Calculations on one Ne atom in a-C:H (36 at.% H, C₉₆H₅₄) (passing through the 26-membered carbon ring at one cell's bottleneck, centered 1.43 Å from the nearest atom of the glass before gas insertion, closest approach Ne to H 1.92 Å) with rev-vdW-DF2 on r2SCAN+rVV10 geometries (remark: not checked against measurements; the glass is a bond-switching model) yield a bottleneck energy of the easiest permeation path through the glass, relative to the permeant in vacuum of 1.12 eV and a diffusion activation energy E_D (maximum along the most favourable pathway through the glass, measured from the most stable site) of 1.24 eV.
With r2SCAN+rVV10, we obtain for one CO molecule in amorphous silicon oxycarbide with 9% C and no H (modelled as Si42C10O64) (at one cell's bottleneck, in a ring of 7 Si and 7 O atoms, centred 2.31 Å from the nearest atom of the undisturbed glass, closest contact C to O 2.52 Å) (remark: not checked against measurements; the glass is a bond-switching model; for the intact gas, which may also react with the glass) a bottleneck energy of the easiest permeation path through the glass, relative to the permeant in vacuum of 0.65 eV, a diffusion activation energy E_D (maximum along the most favourable pathway through the glass, measured from the most stable site) of 1.00 eV and a ZPE-corrected minus uncorrected permeation barrier of 0.06 eV.
With r2SCAN on r2SCAN+rVV10 geometries, we obtain for one Ne atom in amorphous SiOCN with 11 at.% H (Si₄₀O₄₀N₁₈C₁₀H₁₄ model) (bottleneck in one cell, ring of 9 Si + 6 N + 3 O, center 1.61 Å from the closest atom of the pristine glass, closest contact d(Ne–H) = 1.99 Å) (remark: not checked against measurements; the glass is a bond-switching model) a bottleneck energy of the easiest permeation path through the glass, relative to the permeant in vacuum of 0.38 eV and a diffusion activation energy E_D (maximum along the most favourable pathway through the glass, measured from the most stable site) of 0.44 eV.
Calculations on one CO molecule in non-crystalline Si₄O₅N₂ with r2SCAN+rVV10 (remark: not checked against measurements; a learned potential made the glass; for the intact gas, which may also react with the glass) yield an overall permeation barrier along the optimal minimum-energy path (MEP) through the glass, referenced to the isolated gas species (5-cell median) of 1.54 eV and an activation energy for permeation with ZPE correction (peak of the most favourable route through the glass, measured from the free gas, median across 5 cells) of 1.60 eV.
Calculations on one Xe atom in densified amorphous SiO2 (at one cell's bottleneck, in a ring of 8 Si and 8 O atoms, centred 1.76 Å from the nearest atom of the undisturbed glass, closest contact Xe to O 2.69 Å) with rev-vdW-DF2 on r2SCAN+rVV10 geometries (remark: not checked against measurements; the glass is a bond-switching model) yield a bottleneck energy of the easiest permeation path through the glass, relative to the permeant in vacuum of 3.18 eV and a diffusion activation energy E_D (maximum along the most favourable pathway through the glass, measured from the most stable site) of 3.05 eV.
With r2SCAN on r2SCAN+rVV10 geometries, we obtain for one NH3 molecule in sp²-hybridized amorphous BN (one amorphous cell, at its B8N8 ring bottleneck, nearest atom 2.24 Å from the center in the gas-free matrix, minimum penetrant–matrix distance H–N 2.07 Å) (remark: not checked against measurements; the glass is a bond-switching model; for the intact gas, which may also react with the glass; a lower path may be missing) a bottleneck energy of the easiest permeation path through the glass, relative to the permeant in vacuum of 1.71 eV and a diffusion activation energy E_D (maximum along the most favourable pathway through the glass, measured from the most stable site) of 2.60 eV.
With r2SCAN on r2SCAN+rVV10 geometries, we obtain for one H2 molecule in borophosphosilicate glass with three B and two P to 14 Si (modelled as Si28B6P4O75) (at one cell's bottleneck, in a ring of 5 Si, 3 B, 2 P and 10 O atoms, centred 1.93 Å from the nearest atom of the undisturbed glass, closest contact H to O 2.23 Å) (remark: not checked against measurements; the glass is a bond-switching model) a bottleneck energy of the easiest permeation path through the glass, relative to the permeant in vacuum of 0.48 eV and a diffusion activation energy E_D (maximum along the most favourable pathway through the glass, measured from the most stable site) of 0.54 eV.
Calculations on one Ne atom in amorphous Si₄₄N₆₂H₂₆ (a model of SiN:H at 20 at.% H concentration) (at the migration bottleneck of one model cell, inside a ring containing 9 Si and 9 N, centre 1.43 Å from the nearest atom of the guest-free glass, minimum guest–host distance 1.96 Å (Ne–H)) with r2SCAN on r2SCAN+rVV10 geometries (remark: not checked against measurements; the glass is a bond-switching model) yield a bottleneck energy of the easiest permeation path through the glass, relative to the permeant in vacuum of 0.97 eV and a diffusion activation energy E_D (maximum along the most favourable pathway through the glass, measured from the most stable site) of 0.92 eV.
With r2SCAN on r2SCAN+rVV10 geometries, we obtain for one triplet O2 molecule in carbon-bridged OSG (SiCOH) with bridging CH₂:O = 1:3 (model Si₃₂C₁₆O₄₈H₃₂) (at the limiting aperture of a single model cell, centered 1.78 Å from the closest atom of the undeformed glass, with a nearest contact of 2.22 Å from diffusant O to network H) (remark: not checked against measurements; the glass is a bond-switching model; the search can miss sites where the gas takes an electron or reacts) a bottleneck energy of the easiest permeation path through the glass, relative to the permeant in vacuum of 0.23 eV and a diffusion activation energy E_D (maximum along the most favourable pathway through the glass, measured from the most stable site) of 0.32 eV.
Calculations on one He atom in non-crystalline GeS₂ (at the limiting aperture of a single model cell, centered 2.71 Å from the closest atom of the undeformed glass, with a nearest contact of 2.75 Å from diffusant He to network S) with r2SCAN+rVV10 (remark: not checked against measurements; a learned potential made the glass) yield a bottleneck energy of the easiest permeation path through the glass, relative to the permeant in vacuum of 0.14 eV, a diffusion activation energy E_D (maximum along the most favourable pathway through the glass, measured from the most stable site) of 0.17 eV and a ZPE-corrected minus uncorrected permeation barrier of 0.03 eV.
With rev-vdW-DF2 on r2SCAN+rVV10 geometries, we obtain for one triplet O2 molecule in organosilica glass (SiCOH) with Si:CH3 = 3:2 (model composition Si₂₇C₁₈O₄₅H₅₄) (remark: not checked against measurements; the glass is a bond-switching model; the search can miss sites where the gas takes an electron or reacts; in some cells what the saddle joins is unconfirmed, or the top is approximate, as no saddle converged, or the gas only turns or shifts at the saddle) an overall permeation barrier along the optimal minimum-energy path (MEP) through the glass, referenced to the isolated gas species (5-cell median) of 0.17 eV and a median of E_TS − E_min for diffusion over 5 cells (TS: highest point of the easiest path through the glass, min: lowest-energy site) of 0.40 eV.
Calculations on one Ne atom in non-crystalline HfO₂ (at the limiting aperture of a single model cell, centered 1.56 Å from the closest atom of the undeformed glass, with a nearest contact of 2.21 Å from diffusant Ne to network O) with r2SCAN+rVV10 (remark: not checked against measurements; a learned potential made the glass; bonds of the glass change; the gas only turns or shifts at the saddle) yield a bottleneck energy of the easiest permeation path through the glass, relative to the permeant in vacuum of 2.50 eV and a ZPE-corrected minus uncorrected permeation barrier of 0.04 eV.
Calculations on one NO molecule in FSG (SiOF) with 7 at.% F (modeled as Si₃₆F₈O₆₈) (at the migration bottleneck of one model cell, inside a ring containing 9 Si and 9 O, centre 1.58 Å from the nearest atom of the guest-free glass, minimum guest–host distance 2.38 Å (N–F)) with r2SCAN+rVV10 (remark: not checked against measurements; the glass is a bond-switching model; the search can miss sites where the gas takes an electron or reacts; a lower path may be missing) yield a bottleneck energy of the easiest permeation path through the glass, relative to the permeant in vacuum of 0.59 eV, a diffusion activation energy E_D (maximum along the most favourable pathway through the glass, measured from the most stable site) of 0.93 eV and a ZPE-corrected minus uncorrected permeation barrier of 0.05 eV.
Calculations on one H2O molecule in non-crystalline Al₂SiO₅ (in the ring of 3 Al, 4 Si and 7 O forming one cell's limiting constriction, whose centre lies 1.45 Å from the nearest atom of the undistorted network, shortest contact 1.71 Å for H···O) with r2SCAN+rVV10 (remark: not checked against measurements; a learned potential made the glass; for the intact gas, which may also react with the glass) yield a bottleneck energy of the easiest permeation path through the glass, relative to the permeant in vacuum of 1.04 eV, a diffusion activation energy E_D (maximum along the most favourable pathway through the glass, measured from the most stable site) of 2.09 eV and a ZPE-corrected minus uncorrected permeation barrier of 0.14 eV.
Calculations on one H2O molecule in amorphous HfSiO4 (at one cell's bottleneck, in a ring of 7 Si and 7 O atoms, centred 2.25 Å from the nearest atom of the undisturbed glass, closest contact H to O 2.01 Å) with r2SCAN+rVV10 (remark: not checked against measurements; a learned potential made the glass; for the intact gas, which may also react with the glass; one of the path's saddles is unconfirmed, so the barrier may be too low; a lower path may be missing) yield a bottleneck energy of the easiest permeation path through the glass, relative to the permeant in vacuum of -0.02 eV, a diffusion activation energy E_D (maximum along the most favourable pathway through the glass, measured from the most stable site) of 1.33 eV and a ZPE-corrected minus uncorrected permeation barrier of 0.10 eV.
Calculations on one Ne atom in non-crystalline ZrO₂ (at the limiting aperture of a single model cell, centered 1.49 Å from the closest atom of the undeformed glass, with a nearest contact of 2.19 Å from diffusant Ne to network O) with rev-vdW-DF2 on r2SCAN+rVV10 geometries (remark: not checked against measurements; a learned potential made the glass; bonds of the glass change) yield a bottleneck energy of the easiest permeation path through the glass, relative to the permeant in vacuum of 3.30 eV and a diffusion activation energy E_D (maximum along the most favourable pathway through the glass, measured from the most stable site) of 2.90 eV.
With r2SCAN+rVV10, we obtain for one He atom in non-crystalline ZrSiO₄ (in the ring of 5 Zr, 4 Si and 9 O forming one cell's limiting constriction, whose centre lies 2.05 Å from the nearest atom of the undistorted network, shortest contact 2.22 Å for He···O) (remark: this method missed its lab check on average over such films; a learned potential made the glass) a bottleneck energy of the easiest permeation path through the glass, relative to the permeant in vacuum of 0.47 eV, a diffusion activation energy E_D (maximum along the most favourable pathway through the glass, measured from the most stable site) of 0.45 eV and a ZPE-corrected minus uncorrected permeation barrier of 0.06 eV.
Calculations on one N2 molecule in low-k organosilicate glass (SiCOH) with a 1:3 CH3:Si ratio (Si₃₀C₁₀O₅₅H₃₀ supercell) (at the limiting aperture of a single model cell, centered 1.79 Å from the closest atom of the undeformed glass, with a nearest contact of 2.48 Å from diffusant N to network H) with r2SCAN on r2SCAN+rVV10 geometries (remark: not checked against measurements; the glass is a bond-switching model; what the saddle joins is unconfirmed; the top is approximate, as no saddle converged) yield a bottleneck energy of the easiest permeation path through the glass, relative to the permeant in vacuum of 0.18 eV and a diffusion activation energy E_D (maximum along the most favourable pathway through the glass, measured from the most stable site) of 0.23 eV.
With r2SCAN on r2SCAN+rVV10 geometries, we obtain for one CH4 molecule in amorphous SiO₂ with one OH group per six Si atoms (Si₃₆O₇₅H₆ model) (one amorphous cell, at its Si10O10 ring bottleneck, nearest atom 2.37 Å from the center in the gas-free matrix, minimum penetrant–matrix distance H–O 2.02 Å) (remark: not checked against measurements; the glass is a bond-switching model) a bottleneck energy of the easiest permeation path through the glass, relative to the permeant in vacuum of 1.04 eV and a diffusion activation energy E_D (maximum along the most favourable pathway through the glass, measured from the most stable site) of 1.16 eV.
With r2SCAN+rVV10, we obtain for one H2O molecule in amorphous carbon-doped silicon oxide (SiCOH) with a methyl/Si molar ratio of unity (represented by Si₂₂C₂₂O₃₃H₆₆) (at the limiting aperture of a single model cell, centered 1.41 Å from the closest atom of the undeformed glass, with a nearest contact of 2.10 Å from diffusant H to network O) (remark: not checked against measurements; the glass is a bond-switching model) a bottleneck energy of the easiest permeation path through the glass, relative to the permeant in vacuum of 0.01 eV, a diffusion activation energy E_D (maximum along the most favourable pathway through the glass, measured from the most stable site) of 0.49 eV and a ZPE-corrected minus uncorrected permeation barrier of 0.08 eV.
With PBE0-D3(BJ) on r2SCAN+rVV10 geometries, we obtain for one Ne atom in non-crystalline TiO₂ (remark: not checked against measurements; a learned potential made the glass; in some cells the barrier is only a lower bound for its path, or the top is approximate, as no saddle converged) an overall permeation barrier along the optimal minimum-energy path (MEP) through the glass, referenced to the isolated gas species (5-cell median) of 2.11 eV and a median of E_TS − E_min for diffusion over 5 cells (TS: highest point of the easiest path through the glass, min: lowest-energy site) of 1.81 eV.
With PBE0-D3(BJ) on r2SCAN+rVV10 geometries, we obtain for one CH4 molecule in amorphous SiBCN with 8 at.% H (Si₂₈B₂₄N₅₄C₈H₁₀ model) (at one cell's bottleneck, in a ring of 5 Si, 3 B, 2 C and 6 N atoms, centred 1.58 Å from the nearest atom of the undisturbed glass, closest contact H to B 1.81 Å) (remark: not checked against measurements; the glass is a bond-switching model; for the intact gas, which may also react with the glass) a bottleneck energy of the easiest permeation path through the glass, relative to the permeant in vacuum of 1.47 eV and a diffusion activation energy E_D (maximum along the most favourable pathway through the glass, measured from the most stable site) of 1.88 eV.
Calculations on one HCl molecule in hydrogenated amorphous silicon carbide (SiC:H) with 42% H (modelled as Si40C44H60) (at one cell's bottleneck, centred 1.82 Å from the nearest atom of the undisturbed glass, closest contact H to H 1.23 Å) with PBE0-D3(BJ) on r2SCAN+rVV10 geometries (remark: not checked against measurements; the glass is a bond-switching model; for the intact gas, which may also react with the glass; a lower path may be missing) yield a bottleneck energy of the easiest permeation path through the glass, relative to the permeant in vacuum of 0.98 eV and a diffusion activation energy E_D (maximum along the most favourable pathway through the glass, measured from the most stable site) of 1.29 eV.
Calculations on one H2 molecule in non-crystalline Al₃O₃N (in the ring of 5 Al, 1 N and 4 O forming one cell's limiting constriction, whose centre lies 1.59 Å from the nearest atom of the undistorted network, shortest contact 1.40 Å for H···O) with rev-vdW-DF2 on r2SCAN+rVV10 geometries (remark: not checked against measurements; a learned potential made the glass; for the intact gas, which may also react with the glass) yield a bottleneck energy of the easiest permeation path through the glass, relative to the permeant in vacuum of 1.94 eV and a diffusion activation energy E_D (maximum along the most favourable pathway through the glass, measured from the most stable site) of 1.83 eV.